Simulation summary

Calculations on the aqueous reaction H2O + H10Si5 (SMILES [SiH2]1[SiH2][SiH2][SiH2][SiH2]1) → SiH2(OH)(SiH2SiH2SiH2SiH3) (1 molar in pure water, molecules treated as undissociated, explicit solvent omitted) with PBE0-D3(BJ)/SMD//B3LYP-D4 (remark: checked against only a few measurements) yield a free-energy change ΔG from reactants to products at 25 °C of -34.1 kJ mol⁻¹.
With r²SCAN-D4/SMD//B3LYP-D4, we obtain for the aqueous reaction NH2OH + Si(OH)3(GeH3) → Si(OH)3(ONH2) + GeH4 (undissociated molecules at 1 mol/L in pure water, no explicit solvent) (remark: checked against only a few measurements) a free-energy change ΔG from reactants to products at 25 °C of -95.0 kJ mol⁻¹.
Calculations on the aqueous reaction H2O2 + Hf(OH)(OSiH3)3 → Hf(OH)(OOH)(OSiH3)2 + SiH3(OH) (undissociated molecules at 1 mol/L in pure water, no explicit solvent) with PBE0-D3(BJ)/SMD//B3LYP-D4 (remark: checked against only a few measurements) yield a free-energy change ΔG from reactants to products at 25 °C of 15.6 kJ mol⁻¹.
Calculations on the aqueous-phase reaction between HF and SiH2(OH)(SiH3) forming SiHF(OH)(SiH3) and H2 (1 molar in pure water, molecules treated as undissociated, explicit solvent omitted) with DLPNO-CCSD(T)/CBS//B3LYP-D4 plus ωB97M-V/SMD solvation (remark: checked against only a few measurements; the continuum hydrates HF too weakly) yield a free-energy change ΔG from reactants to products at 25 °C of -111.3 kJ mol⁻¹.
With LC-ωPBE-D3(BJ)/SMD//B3LYP-D4, we obtain for the aqueous reaction SiF(OH)2(CH3) + NH2OH → CH4 + SiF(OH)2(ONH2) (undissociated molecules at 1 mol/L in pure water, no explicit solvent) (remark: checked against only a few measurements) a free-energy change ΔG from reactants to products at 25 °C of -71.4 kJ mol⁻¹.
With ωB97M-V/SMD//B3LYP-D4, we obtain for the reaction in water with HCl and Hf(OH)3(OHfF2(OH)) as reactants and HfF2Cl(OH) and Hf(OH)4 as products (1 molar in pure water, molecules treated as undissociated, explicit solvent omitted) (remark: checked against only a few measurements) a free-energy change ΔG from reactants to products at 25 °C of -16.8 kJ mol⁻¹ and an electronic energy of reaction of -2.7 kJ mol⁻¹.
With ωB97M-V/C-PCM//B3LYP-D4, we obtain for the aqueous-phase reaction between SiF3(NHBH2) and H2O forming BH2(NH2) and SiF3(OH) (1 molar in pure water, molecules treated as undissociated, explicit solvent omitted) (remark: checked against only a few measurements) a free-energy change ΔG from reactants to products at 25 °C of -60.8 kJ mol⁻¹.
Calculations on the aqueous-phase reaction between HF and AlCl2(NH2)(H2O) forming NH3 and AlFCl2(H2O) (1 molar in pure water, molecules treated as undissociated, explicit solvent omitted) with DLPNO-CCSD(T)/CBS//B3LYP-D4 plus ωB97M-V/SMD solvation (remark: checked against only a few measurements; the continuum hydrates HF too weakly) yield a free-energy change ΔG from reactants to products at 25 °C of -19.5 kJ mol⁻¹.
With LC-ωPBE-D3(BJ)/SMD//B3LYP-D4, we obtain for the aqueous reaction H2O + Hf(OH)3(OHfF3) → HfF3(OH) + Hf(OH)4 (undissociated molecules at 1 mol/L in pure water, no explicit solvent) (remark: checked against only a few measurements) a free-energy change ΔG from reactants to products at 25 °C of 10.4 kJ mol⁻¹.
Calculations on the aqueous reaction HF + Si(OH)3(CH2Si(OH)3) → Si(OH)3(CH3) + SiF(OH)3 (undissociated molecules at 1 mol/L in pure water, no explicit solvent) with r²SCAN-D4/SMD//B3LYP-D4 (remark: checked against only a few measurements; the continuum hydrates HF too weakly) yield a free-energy change ΔG from reactants to products at 25 °C of -132.6 kJ mol⁻¹.
Calculations on the aqueous reaction NH2OH + Ge(OH)(SiH3)3 → Ge(OH)(ONH2)(SiH3)2 + SiH4 (undissociated molecules at 1 mol/L in pure water, no explicit solvent) with PBE0-D3(BJ)/SMD//B3LYP-D4 (remark: checked against only a few measurements) yield a free-energy change ΔG from reactants to products at 25 °C of -2.0 kJ mol⁻¹.
Calculations on the aqueous reaction CH3C(O)OOH + H16GeO2Si9 (SMILES [OH][Ge]1([OH])[SiH]2[SiH2][SiH]3[SiH2][SiH]([SiH2]2)[SiH2][SiH]1[SiH2]3) → CH3COOH + H16GeO3Si9 (SMILES [OH][Ge]1([OH])[O][SiH]2[SiH2][SiH]3[SiH2][SiH]([SiH2]2)[SiH2][SiH]1[SiH2]3) (1 molar in pure water, molecules treated as undissociated, explicit solvent omitted) with r²SCAN-D4/SMD//B3LYP-D4 (remark: checked against only a few measurements) yield a free-energy change ΔG from reactants to products at 25 °C of -418.3 kJ mol⁻¹.